Relaxed structures from a DFT study of the reaction La-O + H2 → La-H + H-O of one molecule with one La-O bond in amorphous LaAlO3

They can include metastable forms, forms that only their symmetry keeps from distorting, and reference structures, such as a clean host or a free molecule. Many lattices were held, and may come from another functional. Learned potentials proposed many of the starting structures, and made any amorphous part.

A cell of the film with the gas or its products, at a minimum along the reaction's path (21 Al, 2 H, 21 La and 63 O atoms), relaxed in r2SCAN+rVV10:
107
Lattice="11.3335 0.2882 -0.0086 0.2871 11.6971 -0.0425 -0.0135 -0.0481 11.3917" pbc="T T T"
Al 6.622 5.687 -0.01
Al 2.516 9.623 0.022
O 3.059 7.984 0.358
Al 10.683 9.183 0.369
Al 2.285 3.721 0.524
La 11.186 1.035 0.594
O 5.248 1.294 0.655
O 8.083 6.272 0.805
O 5.422 6.679 0.829
O 9.46 3.017 0.882
La 10.29 5.218 1
O 1.594 5.269 1.017
Al 5.395 2.974 1.143
O 3.206 10.791 1.116
O 1.123 2.61 1.194
O 3.755 3.487 1.426
Al 4.08 7.431 1.688
O 9.24 0.422 2.016
La 5.704 10.97 2.017
O 10.506 9.412 2.178
O 7.657 9.683 2.336
O 4.955 8.725 2.524
O 6.328 3.009 2.634
Al 9.141 10.562 2.591
La 7.162 7.476 2.67
Al 2.467 10.693 2.712
O 0.897 0.177 2.835
Al 1.834 5.672 2.771
La 8.746 2.58 3.036
O 3.379 6.496 2.974
La 2.505 2.015 3.091
O 0.447 6.678 3.089
O 9.473 4.875 3.153
Al 0.325 8.37 3.363
O 1.887 9.184 3.361
O 3.8 11.251 3.709
O 6.58 0.455 3.911
O 2.114 4.285 3.859
Al 6.024 2.106 4.128
O 9.027 10.606 4.399
O 8.915 7.418 4.531
O 4.382 2.33 4.564
O 5.898 6.936 4.566
Al 9.652 5.727 4.66
La 4.448 4.958 4.765
La 4.069 8.803 4.781
O 11.04 9.073 5.025
O 9.769 1.867 5.094
La 0.315 11.5 5.09
O 7.164 2.856 5.181
Al 9.271 9.023 5.203
Al 7.409 11.064 5.208
O 1.676 1.47 5.27
O 11.148 5.614 5.553
O 5.768 10.377 5.642
O 8.601 5.053 5.926
O 3.109 6.977 6.027
La 1.339 3.606 6.114
La 3.715 0.504 6.175
Al 8.382 2.098 6.161
O 7.896 9.383 6.276
O 2.471 10.447 6.416
La 7.323 6.8 6.53
O 7.51 0.543 6.595
O 3.404 4.034 6.617
La 0.76 7.188 6.649
O 5.409 5.572 6.996
Al 6.352 9.71 7.342
O 11.158 11.893 7.344
Al 4.225 6.834 7.367
O 5.209 8.319 7.396
O 9.512 7.081 7.731
O 9.019 2.509 7.768
La 10.059 4.796 7.825
O 0.908 5.369 8.102
H 9.938 10.153 8.09
O 5.683 11.259 8.064
Al 6.742 0.728 8.199
O 0.446 2.484 8.208
H 10.016 9.408 8.158
Al 10.453 1.589 8.308
O 3.299 1.737 8.316
La 1.438 10.389 8.549
O 6.201 2.321 8.645
La 4.587 3.947 8.578
O 1.094 8.167 8.675
O 7.234 9.175 8.927
O 3.73 6.479 9.002
Al 1.848 2.177 9.24
O 7.573 0.253 9.66
O 6.675 6.344 9.77
La 8.847 7.373 9.879
O 3.375 9.88 9.9
O 10.132 1.363 9.985
O 9.429 4.882 10.034
La 5.151 8.189 10.046
La 1.594 6.385 10.07
La 4.198 0.286 10.2
O 1.703 0.7 10.179
O 2.433 3.608 10.164
La 8.201 2.65 10.313
Al 7.687 10.34 10.252
O 9.138 9.631 11.005
O 6.126 10.201 11.12
O 6.219 3.929 11.33
O 10.836 7.45 11.278
O 0.757 9.81 11.313

A cell of the film after the reaction (21 Al, 2 H, 21 La and 63 O atoms), relaxed in r2SCAN+rVV10:
107
Lattice="11.3335 0.2882 -0.0086 0.2871 11.6971 -0.0425 -0.0135 -0.0481 11.3917" pbc="T T T"
O 6.23 3.975 0.003
Al 2.533 9.652 0.014
Al 6.58 5.683 0.075
Al 10.694 9.224 0.33
O 3.098 8.024 0.362
Al 2.274 3.714 0.52
La 11.169 1.06 0.628
O 5.33 1.282 0.649
O 8.075 6.275 0.848
O 9.439 3.054 0.93
O 5.429 6.711 0.898
O 1.636 5.282 0.997
La 10.335 5.224 1.084
O 3.244 10.857 1.064
O 1.076 2.655 1.224
Al 5.397 2.949 1.177
O 3.738 3.416 1.413
Al 4.09 7.489 1.729
La 5.76 10.992 2.027
O 9.273 0.456 2.11
O 10.534 9.458 2.115
O 7.713 9.722 2.401
O 5.002 8.763 2.561
O 6.295 3.008 2.686
Al 1.869 5.682 2.749
La 7.223 7.523 2.745
Al 9.204 10.583 2.69
Al 2.506 10.712 2.661
O 0.911 0.162 2.836
O 3.407 6.501 2.986
O 0.456 6.669 2.998
La 2.494 2.017 3.115
La 8.724 2.615 3.087
O 2.012 9.118 3.137
O 9.422 4.952 3.214
Al 0.404 8.382 3.222
O 3.808 11.281 3.687
O 6.611 0.463 3.948
O 2.12 4.304 3.858
Al 6.016 2.1 4.183
O 9.098 10.648 4.504
O 4.369 2.324 4.606
O 5.923 6.937 4.573
Al 9.642 5.795 4.726
O 8.978 7.502 4.676
La 4.456 4.966 4.768
La 4.059 8.863 4.779
O 11.196 9.142 4.818
O 9.758 1.924 5.135
La 0.284 11.51 5.108
O 7.146 2.895 5.223
Al 7.409 11.047 5.249
O 1.653 1.496 5.279
Al 9.445 9.112 5.414
O 11.154 5.676 5.58
O 5.688 10.453 5.667
O 8.616 5.123 6.021
O 3.12 6.997 6.004
La 1.327 3.643 6.112
La 3.68 0.523 6.2
Al 8.363 2.118 6.199
O 7.775 9.412 6.234
O 2.429 10.432 6.384
La 7.269 6.866 6.525
O 7.482 0.571 6.623
O 3.391 4.064 6.625
La 0.812 7.281 6.559
H 10.173 9.158 6.95
O 5.396 5.598 7.003
Al 6.306 9.741 7.35
Al 4.202 6.853 7.369
O 5.171 8.343 7.404
O 11.132 11.905 7.38
H 9.694 8.091 7.576
O 9.001 2.54 7.806
La 10.08 4.799 7.878
O 9.472 7.143 7.86
O 0.889 5.408 8.084
O 5.664 11.279 8.11
Al 6.721 0.75 8.225
O 0.419 2.508 8.214
Al 10.428 1.602 8.336
O 3.282 1.753 8.324
La 4.569 3.967 8.587
O 1.073 8.178 8.641
La 1.398 10.394 8.552
O 6.184 2.343 8.685
O 7.228 9.162 8.918
O 3.706 6.491 9
Al 1.827 2.189 9.24
O 7.572 0.272 9.673
O 6.628 6.312 9.841
O 3.372 9.895 9.877
O 10.116 1.41 10.022
La 1.565 6.404 10.046
O 9.461 4.933 10.072
La 8.753 7.338 10.092
La 5.127 8.195 10.062
La 4.176 0.3 10.229
O 1.68 0.724 10.192
O 2.413 3.618 10.16
Al 7.683 10.346 10.222
La 8.176 2.664 10.351
O 9.15 9.643 10.953
O 6.147 10.18 11.131
O 10.828 7.468 11.303
O 0.775 9.831 11.269

A cell of the film with the gas or its products, at a minimum along the reaction's path (21 Al, 2 H, 21 La and 63 O atoms), relaxed in r2SCAN+rVV10:
107
Lattice="11.4109 -0.0648 0.4733 -0.0711 11.2932 -0.0575 0.4808 -0.0543 11.5943" pbc="T T T"
O 3.186 9.001 0.135
La 0.804 8.64 0.498
O 5.917 9.049 0.872
O 9.428 2.669 0.989
Al 1.254 2.393 1.108
La 8.058 9.577 1.138
H 6.791 0.228 1.224
O 4.983 2.353 1.204
La 4.436 10.972 1.198
La 8.168 4.623 1.406
Al 0.454 5.572 1.542
Al 9.804 1.073 1.618
O 2.395 1.197 1.821
O 1.195 4.009 1.852
O 1.547 6.881 2.07
La 3.472 4.709 2.314
O 0.559 10.114 2.31
O 11.336 1.487 2.548
O 4.892 6.612 2.456
O 8.941 0.036 2.757
Al 1.177 0.413 2.816
Al 5.709 2.369 2.779
O 10.109 8.112 2.837
O 10.39 5.281 2.936
O 7.145 3.31 3
O 7.808 6.342 3.269
O 5.269 0.81 3.539
Al 9.486 6.647 3.549
Al 2.162 7.512 3.611
Al 5.039 7.96 3.612
O 3.432 8.744 3.667
O 6.223 9.348 3.698
O 4.67 3.443 3.789
Al 11.019 9.118 3.957
O 2.741 6.038 4.301
O 0.834 8.338 4.447
Al 9.076 0.036 4.482
O 1.578 0.377 4.5
Al 5.94 10.899 4.498
La 10.933 3.359 4.602
La 6.335 4.938 4.684
O 1.898 3.426 4.827
O 9.851 9.882 5
O 9.876 1.409 5.147
O 5.497 7.297 5.2
O 7.539 -0.05 5.314
La 3.584 1.897 5.265
O 9.623 6.833 5.31
O 8.647 4.134 5.427
La 7.665 8.436 5.532
Al 2.336 4.976 5.6
La 2.569 9.833 5.915
O 4.865 10.807 5.917
O 0.817 5.43 6.295
Al 8.877 5.58 6.332
O 5.739 3.033 6.461
O 3.677 4.859 6.729
O 7.329 6.25 6.74
La 8.02 2.186 6.908
La 11.452 0.701 6.99
O 2.495 0.795 6.992
O 10.736 2.953 7.02
La 11.208 7.572 7.097
O 2.46 7.874 7.106
O 0.409 9.832 7.109
O 6.666 9.21 7.478
La 4.928 7.081 7.649
Al 5.507 10.56 7.57
Al 4.792 3.872 7.677
Al 11.237 4.398 7.831
O 9.848 5.491 7.765
O 9.185 8.281 8.295
O 6.415 0.591 8.374
O 9.218 0.641 8.524
O 4.235 9.713 8.455
O 5.568 5.037 8.723
Al 2.052 7.958 8.806
O 3.884 3.007 8.922
O 8.103 3.273 8.938
O 0.42 4.055 8.919
Al 7.627 8.756 8.921
O 0.501 7.144 8.984
La 2.535 1.123 9.31
La 7.93 5.549 9.31
O 11.717 0.828 9.379
Al 7.757 0.351 9.477
O 3.363 7.084 9.591
O 6.562 7.547 9.594
La 10.59 10.015 9.705
O 1.878 9.485 9.78
La 2.406 4.786 9.945
Al 3.649 9.734 10.135
O 7.977 10.032 10.077
La 10.204 2.412 10.222
O 4.169 0.06 10.722
La 5.737 3.145 10.696
O 7.634 1.449 10.861
O 9.646 5.456 10.939
Al 10.903 6.627 10.856
O 1.726 2.583 11.008
O 6.91 4.99 11.486
O 0.77 6.106 11.5
O 10.494 8.253 11.47
O 4.034 4.862 11.603
La 5.309 7.067 11.606
H 7.545 0.947 11.741
O 10.312 -0.055 11.814

A cell of the film after the reaction (21 Al, 2 H, 21 La and 63 O atoms), relaxed in r2SCAN+rVV10:
107
Lattice="11.4109 -0.0648 0.4733 -0.0711 11.2932 -0.0575 0.4808 -0.0543 11.5943" pbc="T T T"
O 3.182 9.003 0.136
La 0.797 8.637 0.498
O 5.915 9.057 0.873
O 9.432 2.668 0.986
Al 1.258 2.394 1.111
La 8.057 9.582 1.134
H 6.786 0.233 1.227
O 4.973 2.377 1.205
La 4.43 10.972 1.193
La 8.171 4.624 1.404
Al 0.462 5.568 1.543
Al 9.81 1.074 1.617
O 2.397 1.19 1.816
O 1.207 4.007 1.86
O 1.552 6.881 2.066
La 3.49 4.704 2.296
O 0.557 10.113 2.31
O 4.895 6.614 2.455
O 11.34 1.488 2.551
O 8.94 0.041 2.756
Al 1.181 0.41 2.818
Al 5.706 2.372 2.778
O 10.123 8.101 2.828
O 10.397 5.275 2.937
O 7.143 3.313 2.997
O 7.814 6.339 3.264
O 5.272 0.81 3.535
Al 9.492 6.642 3.547
Al 2.162 7.496 3.615
Al 5.04 7.958 3.615
O 3.429 8.73 3.681
O 6.222 9.347 3.702
O 4.668 3.442 3.795
Al 11.021 9.111 3.954
O 2.73 6.01 4.293
O 0.832 8.329 4.446
Al 9.08 0.036 4.481
O 1.593 0.362 4.5
Al 5.944 10.902 4.497
La 10.933 3.364 4.609
La 6.338 4.937 4.683
O 1.878 3.392 4.859
O 9.842 9.87 4.989
O 9.893 1.402 5.147
O 5.497 7.291 5.2
O 7.542 -0.041 5.313
La 3.6 1.893 5.277
O 9.622 6.833 5.309
O 8.648 4.136 5.429
La 7.669 8.437 5.534
Al 2.323 4.958 5.601
La 2.57 9.831 5.911
O 4.867 10.815 5.915
O 0.789 5.418 6.265
Al 8.876 5.582 6.334
O 5.738 3.043 6.462
O 3.653 4.852 6.744
O 7.329 6.254 6.742
La 8.028 2.187 6.916
La 11.475 0.718 6.993
O 2.502 0.796 7
O 10.695 2.949 7.047
La 11.206 7.576 7.095
O 2.451 7.87 7.102
O 0.405 9.839 7.103
O 6.664 9.214 7.476
La 4.927 7.088 7.646
Al 5.504 10.564 7.569
Al 4.789 3.877 7.679
Al 11.226 4.4 7.831
O 9.841 5.497 7.773
O 9.183 8.291 8.286
O 6.415 0.591 8.378
O 4.231 9.71 8.449
O 9.217 0.651 8.537
O 5.559 5.051 8.721
Al 2.049 7.96 8.803
O 3.896 3.005 8.929
O 8.071 3.278 8.949
O 0.433 4.055 8.91
Al 7.627 8.763 8.919
O 0.505 7.133 8.98
La 2.539 1.127 9.319
La 7.926 5.558 9.311
O 11.72 0.835 9.381
Al 7.754 0.356 9.484
O 3.366 7.099 9.591
O 6.562 7.555 9.593
La 10.59 10.022 9.701
O 1.873 9.486 9.777
La 2.415 4.792 9.935
Al 3.646 9.727 10.131
O 7.978 10.035 10.079
La 10.207 2.424 10.219
O 4.172 0.054 10.717
La 5.75 3.152 10.688
O 7.63 1.449 10.87
O 9.656 5.436 10.929
Al 10.905 6.617 10.852
O 1.731 2.592 11.011
O 6.913 5.003 11.488
O 0.773 6.1 11.499
O 10.489 8.244 11.461
O 4.039 4.875 11.591
La 5.308 7.075 11.603
O 10.316 -0.06 11.817
H 7.54 0.947 11.751

A cell of the film with the gas or its products, at a minimum along the reaction's path (21 Al, 2 H, 21 La and 63 O atoms), relaxed in r2SCAN+rVV10:
107
Lattice="11.4109 -0.0648 0.4733 -0.0711 11.2932 -0.0575 0.4808 -0.0543 11.5943" pbc="T T T"
La 1.065 8.6 0.417
H 7.595 7.249 0.565
La 4.651 0.132 0.892
O 9.365 2.677 0.944
Al 1.221 2.41 1.087
La 8.48 9.403 1.054
O 6.061 9.48 1.097
O 4.886 2.612 1.286
La 8.175 4.801 1.366
Al 0.501 5.561 1.531
Al 9.784 1.1 1.585
O 2.389 1.178 1.684
O 1.246 4.004 1.872
O 1.577 6.874 2.068
H 6.037 9.375 2.083
La 3.564 4.71 2.216
O 0.572 10.075 2.213
O 4.936 6.688 2.43
O 11.332 1.475 2.531
O 8.861 0.073 2.698
Al 1.22 0.371 2.726
Al 5.738 2.494 2.802
O 10.051 8.111 2.804
O 10.414 5.294 2.901
O 7.164 3.442 2.968
O 5.441 0.84 3.396
O 7.827 6.363 3.46
Al 9.524 6.635 3.579
Al 2.126 7.402 3.665
Al 4.982 7.883 3.727
O 6.144 9.288 3.717
O 3.386 8.619 3.823
O 4.683 3.476 3.865
Al 11.042 9.101 3.884
O 2.714 5.885 4.257
Al 9.085 0.046 4.43
O 1.684 0.292 4.398
O 0.789 8.281 4.407
Al 5.979 10.907 4.426
La 10.887 3.379 4.599
La 6.402 4.896 4.772
O 1.802 3.226 4.925
O 9.871 9.888 4.902
O 9.904 1.399 5.122
La 3.666 1.854 5.242
O 7.495 11.196 5.225
O 9.712 6.796 5.331
O 5.504 7.214 5.259
O 8.682 4.101 5.495
La 7.723 8.388 5.478
Al 2.296 4.83 5.565
O 4.892 10.862 5.838
La 2.603 9.804 5.891
O 0.712 5.327 6.098
Al 8.939 5.567 6.361
O 5.802 2.982 6.508
O 3.615 4.724 6.719
O 7.414 6.276 6.765
La 11.613 0.771 6.865
O 2.55 0.816 6.952
O 2.414 7.827 7.023
O 0.399 9.881 7.014
La 8.063 2.108 7.088
La 11.245 7.563 7.078
O 10.59 2.88 7.163
O 6.719 9.196 7.404
Al 5.558 10.545 7.478
La 4.981 7.086 7.644
Al 4.814 3.851 7.669
Al 11.265 4.355 7.795
O 9.881 5.459 7.817
O 9.238 8.303 8.232
O 4.272 9.652 8.302
O 6.471 0.511 8.367
O 5.617 5.056 8.644
Al 2.068 7.912 8.732
O 0.649 3.982 8.78
O 9.119 0.732 8.896
O 0.577 7.007 8.914
Al 7.674 8.751 8.858
O 3.974 3.031 8.984
O 7.979 3.246 9.162
O 11.714 0.852 9.257
La 2.491 1.253 9.259
La 7.983 5.586 9.337
O 3.394 7.096 9.517
O 6.58 7.557 9.523
La 10.596 10.107 9.603
Al 7.607 0.282 9.729
O 1.912 9.438 9.683
La 2.518 4.854 9.917
Al 3.679 9.73 9.973
O 8.016 9.915 10.12
La 10.324 2.521 10.212
O 4.051 0.099 10.492
La 5.878 3.125 10.62
O 9.826 5.307 10.843
Al 11.004 6.577 10.821
O 1.62 2.644 10.998
O 6.877 0.99 11.141
O 6.955 4.975 11.45
O 10.71 8.247 11.391
O 0.867 6.09 11.483
O 4.123 5.067 11.579
O 3.874 8.994 11.576
La 5.555 7.119 11.652
O 10.393 -0.086 11.824

A cell of the film after the reaction (21 Al, 2 H, 21 La and 63 O atoms), relaxed in r2SCAN+rVV10:
107
Lattice="11.4109 -0.0648 0.4733 -0.0711 11.2932 -0.0575 0.4808 -0.0543 11.5943" pbc="T T T"
La 1.055 8.609 0.439
H 7.601 7.212 0.607
O 6.138 9.505 0.665
La 4.657 0.122 0.948
O 9.342 2.649 0.929
Al 1.224 2.413 1.104
O 4.885 2.611 1.299
La 8.477 9.327 1.251
La 8.166 4.806 1.37
Al 9.763 1.082 1.596
Al 0.505 5.563 1.553
O 2.386 1.186 1.724
O 1.246 4.005 1.898
O 1.576 6.881 2.091
La 3.56 4.725 2.235
O 0.565 10.08 2.238
O 4.933 6.717 2.395
O 11.319 1.477 2.531
O 8.844 0.09 2.744
Al 1.201 0.381 2.747
Al 5.733 2.515 2.818
O 10.418 5.287 2.921
O 10.066 8.109 2.867
O 7.155 3.468 2.983
O 5.437 0.863 3.409
O 7.835 6.392 3.465
Al 9.535 6.619 3.614
O 6.221 9.326 3.636
Al 2.163 7.435 3.668
Al 5.033 7.957 3.653
O 3.415 8.666 3.79
O 4.674 3.491 3.878
Al 11.063 9.113 3.932
O 2.743 5.922 4.274
O 1.64 0.311 4.427
O 0.827 8.303 4.44
Al 5.994 10.906 4.401
Al 9.084 0.061 4.468
La 10.911 3.378 4.628
La 6.387 4.931 4.774
O 1.835 3.27 4.931
O 9.885 9.908 4.935
O 9.897 1.415 5.157
La 3.652 1.857 5.247
O 5.519 7.271 5.209
O 7.487 11.215 5.248
O 9.718 6.804 5.358
La 7.71 8.397 5.445
O 8.683 4.119 5.497
Al 2.317 4.871 5.58
O 4.884 10.844 5.809
La 2.598 9.815 5.895
O 0.732 5.353 6.127
Al 8.931 5.578 6.378
O 5.793 3.018 6.503
O 3.636 4.796 6.738
O 7.396 6.282 6.765
La 11.574 0.744 6.918
O 2.531 0.812 6.962
La 8.05 2.137 7.06
La 11.245 7.575 7.109
O 2.427 7.847 7.052
O 0.393 9.874 7.068
O 10.614 2.895 7.16
O 6.699 9.198 7.373
Al 5.549 10.557 7.458
La 4.966 7.098 7.628
Al 4.812 3.876 7.677
Al 11.273 4.37 7.804
O 9.877 5.461 7.83
O 6.45 0.551 8.316
O 9.236 8.297 8.256
O 4.276 9.689 8.333
O 5.606 5.073 8.669
O 0.637 3.995 8.798
Al 2.07 7.936 8.76
Al 7.654 8.749 8.812
O 9.116 0.752 8.87
O 3.953 3.038 8.966
O 0.575 7.035 8.952
O 7.966 3.251 9.156
O 11.696 0.843 9.321
La 2.487 1.245 9.277
La 7.971 5.59 9.348
O 3.403 7.114 9.539
O 6.572 7.569 9.514
Al 7.581 0.337 9.676
O 1.912 9.457 9.716
La 10.555 10.097 9.674
La 2.51 4.859 9.919
Al 3.68 9.748 10.01
O 7.94 9.955 10.04
La 10.301 2.546 10.208
O 4.041 0.114 10.552
La 5.849 3.123 10.631
O 9.823 5.301 10.852
Al 10.994 6.58 10.851
O 1.641 2.652 11.015
O 6.847 0.999 11.11
H 6.923 9.639 11.328
O 6.947 4.965 11.453
O 0.862 6.087 11.505
O 10.675 8.234 11.452
O 4.106 5.043 11.587
La 5.515 7.094 11.619
O 3.848 8.995 11.613
O 10.28 11.123 11.836

A cell of the film with the gas or its products, at a minimum along the reaction's path (21 Al, 2 H, 21 La and 63 O atoms), relaxed in r2SCAN+rVV10:
107
Lattice="11.3085 -0.0974 0.2055 -0.0969 11.4172 0.0077 0.2044 0.0072 11.6078" pbc="T T T"
Al 9.459 4.181 0.447
O 11.053 3.159 0.464
O 0.996 5.898 0.502
La 3.574 5.917 0.513
O 8.258 5.728 0.567
Al 1.294 10.41 0.643
O 2.445 3.716 0.8
O 0.86 0.67 0.939
O 5.331 3.874 0.947
O 6.321 10.012 0.943
O 3.821 1.269 1.116
O 8.24 3.016 1.115
Al 3.94 2.975 1.401
Al 0.639 4.371 1.357
O 0.221 9.217 1.569
O 5.345 6.941 1.689
La 10.162 7.157 1.737
O 8.762 11.304 1.931
O 10.217 4.819 2.068
Al 7.679 9.946 2.103
O 8.164 8.248 2.176
La 6.98 4.975 2.335
O 2.237 10.448 2.416
La 4.66 10.653 2.495
La 1.634 1.439 2.821
La 8.185 1.673 3.131
O 1.073 4.063 3.06
Al 0.763 9.778 3.126
O 3.723 3.182 3.174
O 3.305 5.929 3.154
O 5.975 1.446 3.325
Al 4.7 6.987 3.356
O 6.919 10.148 3.748
Al 2.627 4.476 3.781
O 4.058 8.579 3.783
O 0.048 11.184 3.843
O 8.129 3.951 4.192
O 6.091 6.314 4.221
O 9.887 6.829 4.163
O 3.6 0.776 4.283
Al 4.711 2.169 4.262
O 0.962 8.411 4.259
La 7.754 7.955 4.699
La 10.333 4.499 4.834
Al 2.642 8.511 4.858
O 0.322 2.191 5.024
O 9.072 0.99 5.222
Al 10.751 0.553 5.349
Al 10.87 7.629 5.401
O 2.34 4.071 5.451
O 5.117 2.909 5.75
O 2.586 9.965 5.83
Al 3.353 0.118 5.869
O 3.078 7.332 6.043
O 9.796 8.906 5.961
La 7.019 11.292 6.1
Al 1.493 2.715 6.234
La 6.992 4.294 6.325
O 11.286 6.284 6.448
O 8.065 6.447 6.683
O 2.491 1.36 6.776
O 6.694 8.867 6.759
O 4.736 11.298 6.812
O 10.986 -0.058 6.966
O 9.26 3.991 6.992
La 2.114 5.666 7.257
La 4.386 8.823 7.337
Al 9.883 9.924 7.389
O 7.089 1.735 7.478
O 0.801 3.536 7.592
Al 7.106 7.437 7.764
O 5.509 6.598 7.873
O 8.447 10.781 7.902
La 9.463 1.895 8.113
La 4.729 2.046 8.056
La 9.866 5.834 8.558
La 1.266 11.188 8.568
O 6.018 3.92 8.654
O 10.801 9.192 8.654
O 2.837 9.518 8.804
O 3.453 4.647 8.985
H 7.6 5.04 9.114
Al 5.067 5.357 9.052
O 0.844 5.858 9.241
O 8.03 7.629 9.231
H 7.632 5.697 9.483
O 11.259 1.351 9.601
O 2.881 1.426 9.789
La 1.346 3.319 9.908
O 5.278 9.012 9.947
La 7.113 10.739 9.949
O 8.387 1.3 10.222
O 9.508 4.081 10.221
O 5.493 1.068 10.299
Al 3.567 9.113 10.327
Al 10.488 9.139 10.373
O 5.522 5.967 10.621
Al 1.095 6.874 10.636
La 7.065 3.098 10.727
O 0.499 10.298 10.727
O 2.668 7.687 10.844
Al 3.907 0.725 11.034
O 10.822 7.531 10.955
O 9.015 9.85 10.98
La 7.043 7.669 11.432
O 3.204 10.466 11.436
La 10.265 0.708 11.646

A cell of the film with the gas or its products, at a minimum along the reaction's path (21 Al, 2 H, 21 La and 63 O atoms), relaxed in r2SCAN+rVV10:
107
Lattice="11.3085 -0.0974 0.2055 -0.0969 11.4172 0.0077 0.2044 0.0072 11.6078" pbc="T T T"
O 11.061 3.124 0.474
Al 9.474 4.153 0.469
O 0.968 5.885 0.49
O 8.281 5.72 0.624
La 3.529 5.951 0.563
Al 1.294 10.391 0.622
O 2.444 3.72 0.778
O 0.864 0.649 0.927
O 5.329 3.885 0.902
O 6.311 9.983 0.918
O 3.825 1.273 1.092
O 8.242 2.994 1.103
Al 0.647 4.35 1.35
Al 3.943 2.981 1.369
O 0.224 9.2 1.551
O 5.351 6.932 1.7
La 10.151 7.139 1.727
O 8.753 11.295 1.9
O 10.233 4.787 2.084
Al 7.672 9.936 2.076
O 8.166 8.247 2.176
La 6.962 4.952 2.34
O 2.244 10.434 2.404
La 4.664 10.653 2.479
La 1.642 1.431 2.801
O 1.094 4.053 3.049
La 8.203 1.658 3.12
O 3.741 3.193 3.147
Al 0.76 9.771 3.106
O 3.308 5.94 3.182
O 5.988 1.465 3.305
Al 4.712 6.99 3.372
O 6.913 10.161 3.723
Al 2.639 4.471 3.779
O 4.069 8.586 3.782
O 0.041 11.181 3.815
Al 4.72 2.181 4.242
O 8.138 3.94 4.182
O 6.104 6.312 4.229
O 9.891 6.826 4.15
O 3.613 0.785 4.274
O 0.962 8.419 4.254
La 7.759 7.97 4.679
La 10.342 4.497 4.81
Al 2.643 8.529 4.848
O 0.325 2.182 5.001
O 9.074 0.985 5.223
Al 10.754 0.545 5.33
O 2.34 4.064 5.443
Al 10.87 7.63 5.39
O 5.118 2.919 5.734
O 2.594 9.988 5.816
Al 3.362 0.142 5.868
O 9.793 8.908 5.94
O 3.067 7.35 6.036
La 6.996 11.318 6.089
Al 1.483 2.715 6.223
La 7.008 4.296 6.32
O 11.272 6.285 6.444
O 8.067 6.444 6.69
O 6.689 8.88 6.726
O 2.489 1.374 6.772
O 4.728 11.33 6.836
O 10.993 -0.065 6.947
O 9.268 3.996 6.985
La 2.107 5.67 7.232
La 4.379 8.839 7.324
Al 9.876 9.925 7.367
O 7.084 1.776 7.465
O 0.769 3.534 7.57
Al 7.089 7.45 7.738
O 5.489 6.622 7.842
O 8.441 10.795 7.868
La 4.723 2.128 8.05
La 9.471 1.887 8.082
La 9.827 5.827 8.543
La 1.273 11.175 8.55
O 10.786 9.193 8.634
O 6.148 4.016 8.69
O 3.515 4.525 8.829
O 2.794 9.458 8.789
Al 5.062 5.372 9.021
O 0.872 5.846 9.23
O 8 7.659 9.201
O 11.265 1.342 9.58
O 2.886 1.426 9.764
H 7.415 5.471 9.774
La 1.323 3.312 9.879
O 5.259 9.034 9.918
La 7.116 10.71 9.916
O 8.406 1.271 10.192
O 9.566 4.09 10.236
O 5.498 1.067 10.278
H 7.972 5.354 10.269
Al 3.549 9.099 10.312
Al 10.478 9.127 10.353
O 5.351 6.072 10.59
Al 1.077 6.869 10.626
La 7.065 3.027 10.711
O 0.491 10.284 10.709
O 10.798 7.512 10.927
O 2.632 7.703 10.876
Al 3.909 0.721 11.009
O 9.008 9.839 10.964
La 7.006 7.644 11.394
O 3.198 10.466 11.409
La 10.273 0.686 11.628

A cell of the film with the gas or its products, at a minimum along the reaction's path (21 Al, 2 H, 21 La and 63 O atoms), relaxed in r2SCAN+rVV10:
107
Lattice="11.3085 -0.0974 0.2055 -0.0969 11.4172 0.0077 0.2044 0.0072 11.6078" pbc="T T T"
La 3.595 5.895 0.339
O 0.983 5.892 0.516
O 11.066 3.119 0.635
Al 9.477 4.162 0.632
O 8.278 5.711 0.691
Al 1.271 10.403 0.676
O 2.443 3.733 0.838
O 0.843 0.67 0.939
O 5.314 3.891 0.937
O 6.333 10.086 0.935
O 3.78 1.293 1.152
O 8.225 3.009 1.186
Al 3.943 2.996 1.435
Al 0.691 4.39 1.437
O 5.251 7.043 1.583
O 0.169 9.235 1.605
La 10.16 7.165 1.784
O 8.786 11.337 1.951
Al 7.688 9.993 2.085
O 10.266 4.829 2.188
O 8.159 8.292 2.153
La 6.9 4.946 2.4
O 2.196 10.449 2.419
La 4.612 10.648 2.458
La 1.603 1.457 2.814
O 1.114 4.056 3.13
O 3.299 5.926 3.126
La 8.119 1.674 3.162
O 3.751 3.188 3.211
Al 0.736 9.787 3.16
O 5.911 1.38 3.276
Al 4.638 7.047 3.257
Al 2.671 4.491 3.835
O 3.994 8.603 3.786
O 6.95 10.176 3.752
O 0.047 11.204 3.887
O 6.057 6.432 4.111
O 8.042 3.928 4.22
O 9.835 6.855 4.192
O 3.537 0.731 4.263
Al 4.681 2.093 4.258
O 0.923 8.408 4.28
La 7.715 8.002 4.609
La 10.324 4.484 4.779
Al 2.604 8.474 4.889
O 0.345 2.209 5.099
O 9.075 1.017 5.258
Al 10.757 0.58 5.391
Al 10.83 7.637 5.441
O 2.413 4.08 5.514
Al 3.342 0.045 5.845
O 5.117 2.727 5.778
O 2.542 9.913 5.88
O 9.756 8.922 5.998
O 3.063 7.302 6.079
La 7.063 11.253 6.108
Al 1.569 2.707 6.271
La 6.896 4.044 6.53
O 11.275 6.302 6.475
H 8.737 5.637 6.643
O 8.098 6.408 6.593
O 4.778 11.191 6.712
O 2.515 1.289 6.786
O 6.731 8.768 6.76
O 9.329 4.102 6.887
O 10.951 -0.039 7.013
La 2.023 5.692 7.335
La 4.4 8.77 7.351
Al 9.856 9.931 7.43
O 7.135 1.812 7.478
O 0.971 3.493 7.694
O 5.561 6.523 7.84
Al 7.13 7.352 7.778
O 8.411 10.787 7.946
La 4.669 1.809 8.116
La 9.475 1.923 8.13
La 1.228 11.211 8.607
O 5.544 3.795 8.653
O 10.79 9.222 8.695
H 7.758 4.655 8.759
O 2.958 9.69 8.825
La 9.783 5.813 8.867
Al 5.047 5.41 9.102
O 8.074 7.496 9.22
O 0.741 5.852 9.308
O 3.334 5.222 9.423
O 11.226 1.397 9.642
O 2.831 1.487 9.853
La 1.308 3.372 10.037
O 5.287 8.903 10.013
La 7.092 10.804 10.062
O 8.357 1.398 10.195
O 5.419 0.966 10.294
O 9.604 4.108 10.421
Al 3.579 9.152 10.361
Al 10.48 9.161 10.416
La 7.12 3.374 10.629
O 5.797 5.822 10.623
Al 1.073 6.892 10.67
O 0.499 10.302 10.75
O 2.59 7.786 10.871
O 10.78 7.537 10.987
O 9 9.861 11.009
Al 3.851 0.742 11.082
La 7.078 7.648 11.444
O 3.202 10.48 11.492
La 10.234 0.774 11.681
